r2SCAN+SOC gives Si substituting for Ga in Sr2Au3Ga in Pmm2 (1 in 4) (remark: doubtful: it includes the strain energy of another functional's geometry) an energy of substitution of 0.11 eV.
rMS-RPBEl gives Mn incorporated on the Mg sublattice in geikielite (MgTiO3) (1 in 8) (remark: doubtful: it includes the strain energy of another functional's geometry) an energy of substitution of 2.27 eV.
HSE gives Sn incorporated on the Si sublattice in trigonal Co2AlSi2 in P-3m1, trigonal (1 in 18) (remark: doubtful: it includes the strain energy of another functional's geometry) an energy of substitution of 1.60 eV.
PET-OMat-S (machine-learned potential) predicts that Mo incorporated on the Ti sublattice in orthorhombic NiTi in Pnma, orthorhombic (1 in 16) has an energy of substitution of 1.08 eV.
r2SCAN+rVV10 predicts that Sc substituting for Ti in TiS in P63/mmc (1 in 18) has an energy of substitution of -0.61 eV.
LDA predicts that Al incorporated on the Ga sublattice (site 1 of 2) in monoclinic ScInGaN3 in C2/m, monoclinic (1 in 4) (remark: doubtful: it includes the strain energy of another functional's geometry) has an energy of substitution of -2.15 eV.
GGA-PBEsol gives S incorporated on the Cl sublattice (site 1 of 2) in rhombohedral Na2PbMnCl6 in R3, rhombohedral (1 in 24) an energy of substitution of 2.01 eV.
SCAN+rVV10 predicts that Cd incorporated on the Sr sublattice in orthorhombic Sr2SnO4 in Cmce, orthorhombic (1 in 8) (remark: doubtful: it includes the strain energy of another functional's geometry) has an energy of substitution of 4.63 eV.
MACE-MPA-0 (machine-learned potential) predicts that Sb incorporated on the Mg sublattice (site 2 of 2) in orthorhombic Mg2ZnSn5O8 in Pmm2, orthorhombic (1 in 4) (remark: doubtful: it includes the strain energy of another functional's geometry) has an energy of substitution of 2.79 eV.
GGA-PBEsol predicts that Sn incorporated on the Si sublattice in trigonal Sc3MnAl3Si2 in P31m, trigonal (1 in 6) (remark: not the ground state) has an energy of substitution of 0.87 eV.
r²SCAN gives C incorporated on the B sublattice in tetragonal Mg2CrRh5B2 in P4/mbm, tetragonal (1 in 8) (remark: not the ground state) an energy of substitution of 1.83 eV.
r²SCAN predicts that Ti incorporated on the Nb sublattice (11-fold site) in orthorhombic Nb5Si3 in Fmmm, orthorhombic (1 in 20) has an energy of substitution of -0.24 eV.
optB88-vdW predicts that Sn incorporated on the Si sublattice in tetragonal MgLaRhSi2 in I-4m2, tetragonal (1 in 10) (remark: doubtful: it includes the strain energy of another functional's geometry) has an energy of substitution of 0.61 eV.
SevenNet-0+D3(BJ) (machine-learned potential) predicts that As substituting for Sb (3-fold site) in stibnite Sb2S3 in Pnma (1 in 16) has an energy of substitution of 0.47 eV.
optB88-vdW gives Mo incorporated on the Nb sublattice in cubic NbV2 in Fd-3m, cubic (1 in 8) (remark: doubtful: it includes the strain energy of another functional's geometry) an energy of substitution of 0.04 eV.
optB88-vdW gives As incorporated on the Se sublattice in monoclinic ordered SnSe0.25Te0.75 in P2/c, monoclinic (1 in 4) (remark: doubtful: it includes the strain energy of another functional's geometry) an energy of substitution of 0.85 eV.
vdW-DF2 predicts that Sn substituting for Nb in WC-type NbN in P-6m2 (1 in 18) has an energy of substitution of 5.34 eV.
PET-OMat-S (machine-learned potential) predicts that Hg incorporated on the Cu sublattice in tetragonal Cu2GaAlTe4 in I-42m, tetragonal (1 in 8) has an energy of substitution of 0.65 eV.
GGA-PBEsol gives Se substituting for S (next to 1 Cd and 3 Hg) in MgCdHg6S8 in P-42m (1 in 16) an energy of substitution of 0.07 eV.
r2SCAN+D3(BJ) gives Zn incorporated on the Ga sublattice (site 3 of 4) in monoclinic CdGa5Al5O16 in Cm, monoclinic (1 in 5) an energy of substitution of 3.03 eV.
HSE gives Se incorporated on the N sublattice in cubic MnN in Fm-3m, cubic (1 in 16) (remark: not the ground state; doubtful: it includes the strain energy of another functional's geometry) an energy of substitution of 2.65 eV.
HSE gives P substituting for Se (site 2 of 3) in La3MnGaSe7 in P63 (1 in 28) (remark: not the ground state; doubtful: it includes the strain energy of another functional's geometry) an energy of substitution of 2.70 eV.
SOGGA11 gives Pd incorporated on the Ta sublattice in cubic TaCo2Al in Fm-3m, cubic (1 in 8) (remark: doubtful: it includes the strain energy of another functional's geometry) an energy of substitution of 0.77 eV.
OFR2 predicts that Se incorporated on the C sublattice in orthorhombic Al4CO4 in Cmc21, orthorhombic (1 in 6) (remark: doubtful: it includes the strain energy of another functional's geometry) has an energy of substitution of 3.73 eV.